Relaxed structures from a DFT study of one impact of a neutral 25 eV Xe atom on Si(100)-(2×1), with one H on each dimer atom; incident along the normal, on a line that passes 1.92 Å from Si 1.2 Å below the top and 0.14 Å from Si 2.5 Å below the top

They can include metastable forms, forms that only their symmetry keeps from distorting, and reference structures, such as a clean host or a free molecule. Many lattices were held, and may come from another functional. Learned potentials proposed many of the starting structures, and made any amorphous part.

A slab after an impact (48 H, 144 Si and 1 Xe atoms), relaxed in r2SCAN with the first 64 atoms held:
193
Lattice="10.8715 10.8715 0 -10.8715 10.8715 0 0 0 27.1" pbc="T T F"
H 0.806 0.806 2.006
H 1.912 1.912 2.006
H -1.914 3.522 2
H 3.524 3.524 2.006
H -0.804 4.632 2
H 4.63 4.63 2.006
H -4.63 6.241 2.006
H 0.804 6.239 2
H 6.242 6.242 2.006
H -3.524 7.348 2.006
H 7.348 7.348 2.006
H 1.914 7.35 2
H -7.35 8.957 2
H -1.912 8.959 2.006
H 3.522 8.957 2
H 8.959 8.959 2.006
H -6.239 10.068 2
H -0.806 10.066 2.006
H 4.632 10.068 2
H 10.066 10.066 2.006
H -4.632 11.675 2
H 0.806 11.677 2.006
H 6.239 11.675 2
H -3.522 12.786 2
H 1.912 12.784 2.006
H 7.35 12.786 2
H -1.914 14.393 2
H 3.524 14.395 2.006
H -0.804 15.504 2
H 4.63 15.502 2.006
H 0.804 17.111 2
H 1.914 18.222 2
Si 0 0 2.928
Si -2.718 2.718 2.928
Si 2.718 2.718 2.928
Si -5.436 5.436 2.928
Si 0 5.436 2.928
Si 5.436 5.436 2.928
Si -8.154 8.154 2.928
Si -2.718 8.154 2.928
Si 2.718 8.154 2.928
Si 8.154 8.154 2.928
Si -5.436 10.872 2.928
Si 0 10.872 2.928
Si 5.436 10.872 2.928
Si -2.718 13.589 2.928
Si 2.718 13.589 2.928
Si 0 16.307 2.928
Si -1.359 1.359 4.287
Si -4.077 4.077 4.287
Si 1.359 4.077 4.287
Si -6.795 6.795 4.287
Si -1.359 6.795 4.287
Si 4.077 6.795 4.287
Si -9.513 9.513 4.287
Si -4.077 9.513 4.287
Si 1.359 9.513 4.287
Si 6.795 9.513 4.287
Si -6.795 12.231 4.287
Si -1.359 12.231 4.287
Si 4.077 12.231 4.287
Si -4.077 14.948 4.287
Si 1.359 14.948 4.287
Si -1.359 17.666 4.287
Si -0.04 2.756 5.641
Si -2.714 5.435 5.634
Si -5.396 8.113 5.641
Si 0.002 8.151 5.632
Si 5.415 8.191 5.642
Si -8.174 10.851 5.572
Si 2.716 10.868 5.641
Si 0.038 13.569 5.642
Si 5.436 13.589 5.637
Si -2.717 16.308 5.616
Si 0.005 19.029 5.64
Si 2.695 5.463 5.661
Si -2.689 10.847 5.661
Si 8.147 10.884 5.667
Si -5.444 13.58 5.666
Si 2.732 16.299 5.668
Si 6.841 6.86 6.939
Si -1.292 14.996 6.94
Si 1.319 1.417 7.029
Si -1.382 4.114 7.037
Si 4.105 4.128 7.006
Si -4.036 6.769 7.035
Si 1.33 6.823 7.032
Si -6.732 9.471 7.029
Si -1.327 9.48 7.031
Si 4.039 9.523 7.034
Si 1.371 12.193 7.033
Si -4.023 12.258 7.005
Si 6.77 12.252 7.031
Si 4.1 14.922 7.033
Si 1.378 17.699 7.004
Si -1.325 20.4 7.004
Si -7.066 11.963 7.26
Si 5.449 5.564 8.282
Si -2.59 13.604 8.281
Si -2.75 2.758 8.393
Si 2.673 2.88 8.434
Si -5.39 5.402 8.393
Si -0.039 5.491 8.41
Si -2.661 8.114 8.41
Si -8.16 8.186 8.388
Si 2.682 8.164 8.416
Si -5.273 10.826 8.432
Si 0.012 10.834 8.415
Si -10.838 10.863 8.389
Si 5.391 10.895 8.39
Si 2.745 13.541 8.391
Si 0.014 16.346 8.352
Si -2.678 19.035 8.35
Si -3.712 15.313 9.387
Si -7.209 11.814 9.5
Si 6.779 9.498 9.648
Si 1.348 14.93 9.648
Si -1.352 1.381 9.661
Si 4.008 6.737 9.72
Si -6.769 6.8 9.659
Si -1.415 12.164 9.719
Si 1.345 4.234 9.794
Si -3.92 9.499 9.793
Si -1.321 17.702 9.767
Si 1.348 20.369 9.821
Si -4.063 4.087 9.872
Si -1.349 6.804 9.887
Si 1.344 9.495 9.871
Si 4.057 12.207 9.869
Si 8.147 10.868 10.945
Si 2.72 16.297 10.945
Si 0.014 2.741 10.986
Si 5.41 8.12 10.957
Si -5.411 8.165 10.987
Si -0.029 13.561 10.957
Xe -5.204 13.83 11.001
Si 2.89 5.284 11.203
Si -2.865 11.04 11.203
Si 5.432 13.58 11.241
Si -2.654 16.366 11.183
Si -0.003 19.017 11.194
Si -2.7 5.449 11.303
Si 0.003 8.154 11.319
Si -8.238 10.784 11.315
Si 2.691 10.839 11.293
Si 6.667 6.791 12.422
Si 9.424 9.569 12.42
Si -1.358 14.817 12.426
Si 1.421 17.572 12.421
Si 1.308 1.478 12.482
Si -1.237 3.99 12.533
Si 1.497 6.657 12.478
Si -4.158 6.912 12.531
Si 4.153 9.363 12.507
Si -6.675 9.456 12.485
Si -1.492 9.65 12.481
Si 6.874 12.132 12.464
Si 1.215 12.303 12.505
Si 3.982 15.022 12.463
Si 7.643 8.592 13.619
Si 10.373 11.351 13.642
Si 0.444 15.791 13.622
Si 3.2 18.521 13.646
Si 0.607 4.891 13.742
Si 3.275 7.519 13.739
Si -3.256 8.751 13.746
Si 5.963 10.316 13.666
Si -0.62 11.423 13.744
Si 8.669 13.048 13.686
Si 2.168 14.111 13.667
Si 4.9 16.816 13.683
Si 5.049 5.836 13.928
Si -2.303 13.195 13.933
Si 2.225 3.077 13.994
Si -5.069 10.37 13.997
Si -4.656 12.723 14.17
Si -6.293 14.35 14.21
H 8.042 8.214 15.008
H 10.756 10.957 15.03
H 0.068 16.189 15.011
H 2.806 18.901 15.035
H 0.171 5.3 15.114
H 2.904 7.966 15.118
H -2.847 8.313 15.117
H 5.631 10.685 15.075
H -0.173 11.054 15.123
H 8.285 13.379 15.092
H 2.537 13.777 15.075
H 5.231 16.432 15.088
H 5.684 6.207 15.239
H -1.949 13.831 15.246
H 1.833 2.482 15.315
H -5.663 9.99 15.322
